DFT results

Within rev-vdW-DF2//r2SCAN+rVV10, the etch step (*O)3SiF + HBr(g) → (*O)2SiBrF + *OH (HBr breaking the Si-O back bond) on (101)-oriented α-cristobalite SiO₂ with 4.9 single surface silanol groups per square nanometer (in-plane cell area of 1.63 nm²) (remark: r2SCAN+rVV10 missed its lab check on barriers) is found to have an intrinsic activation barrier (referenced to the adsorbed reactants) of 1.29 eV, a ΔE_TS vs. isolated reactants of 1.00 eV and an E_a,rev of 0.14 eV.
Within r2SCAN+rVV10//rev-vdW-DF2, CH₃CH₂CH₂CH₂(a) → CH₃CH₂CH₂CH(a) + H(a) on the (110) face of CsCl-prototype RuSi terminated by both Ru and Si (remark: the same calculation in rev-vdW-DF2 missed its lab check) is found to have a reaction barrier measured from the adsorbed reactant of 0.74 eV.
Within PBEsol on r2SCAN+rVV10 geometries, a vacancy of N at the 180° domain wall on (10-10) in wurtzite AlN (the zigzag inversion boundary IDB*, charge +3, one defect per 185 Å² of wall) (remark: not checked against measurements; uncorrected for its images' field, which can attract the wall) is found to have a binding energy between defect and domain wall, E_b > 0 for attraction of 0.504 eV and a magnitude of the defect energy difference between the two domains of 0.000 eV.
the first transition state in the aqueous cleavage of the Nb-N bond of NbO(OH)2-NHNbO(OH)2 (a cluster model of the oxidised surface of a nitride of Nb) by H2O2 (keeping its O-O bond) (3 further explicit waters, etchant at 1 mol/L, a path on which the metal first binds the new group; at this point: Nb-O forms) was studied in ωB97M-V/SMD//B3LYP-D4, where its bond order (Wiberg) of the Nb–N linkage to the departing fragment equals 0.41, its IAO partial charge of the central Nb equals 1.85 e, its leaving-nitrogen IAO charge equals -0.96 e and its WBI of the forming Nb–O bond equals 0.04.
an NbOI2-type monolayer of NbOCl2 (at -2% strain along the halogen-bridged axis with the other axis held, relaxed from a polar start) was studied in LDA (remark: not checked against measurements), where its valence band edge referenced to the upper vacuum level equals -6.045 eV and its E_CBM − E_vac (top side) equals -5.450 eV.
N₂ adsorbed on Si-terminated IrSi(011) (axes b < a < c) was studied in optB88-vdW//rev-vdW-DF2 (remark: the same calculation in rev-vdW-DF2 missed its lab check), where its E_ad (negative = bound) equals -0.15 eV and its formation energy referenced to gas-phase NH₃ and H₂ equals 1.40 eV.
the reaction (Cp)* → CHCHCHCHCH* on Rh(111) precovered with 4.0 CO per nm² (A = 1.01 nm²) was studied in RPBE//rev-vdW-DF2, where its reaction barrier measured from the adsorbed reactant equals 1.23 eV, its reverse activation barrier from the adsorbed product equals 0.62 eV and its change in transition-state energy from the clean surface, with both energies relative to the gas equals -0.06 eV.
orthorhombic MoPt₂ in Immm (r2SCAN-relaxed structure, a < b < c) was studied in r2SCAN (remark: the lattice has imaginary phonons at 295 K in one or more functionals), where its ballistic conductance per unit area across the (111) plane equals 1.07 ×10¹⁵ S/m².